1. wurtzite gallium(III) nitride, Al-Li pair (Al_Ga–Li_Ga), charge 0, spin 1, about C1 symmetry, nucleus: Ga with 4 N at 1.93 to 1.95 Å, 1.95 Å from the atom with the most spin, the lower in isotropic coupling's size of 2 such: PBEsol on HSE06 geometries (remark: the isotropic part lacks core polarization) isotropic ⁶⁹Ga hyperfine coupling a -35.4 MHz, axial ⁶⁹Ga hyperfine coupling b (A∥ = a + 2b) -1.01 MHz
2. beta-gallia in C2/m, No. 12, substitutional Be on the Ga site, charge 0, spin 1/2, on the Ga site with 4 O at a mean 1.84 Å, about Cs symmetry, nucleus: Ga with 6 O at 1.92 to 2.09 Å, 2.09 Å from the atom with the most spin, mean of 2 alike: DD-PBE0 on HSE06 geometries (remark: the isotropic part lacks core polarization) isotropic ⁶⁹Ga hyperfine coupling a -50.5 MHz, axial ⁶⁹Ga hyperfine coupling b (A∥ = a + 2b) -0.90 MHz
3. zinc-blende GaAs in F-43m, Si on As's site next to a vacancy of As, charge -1, spin 1/2, about C1 symmetry, nucleus: Ga with 3 As at 2.48 to 2.49 Å, with the most spin: r²SCAN on HSE06 geometries (remark: this charge is never the stable one; the isotropic part lacks core polarization; in a test radical the isotropic part was over 25% off the all-electron value) isotropic ⁶⁹Ga hyperfine coupling a 2038 MHz, axial ⁶⁹Ga hyperfine coupling b (A∥ = a + 2b) 71.0 MHz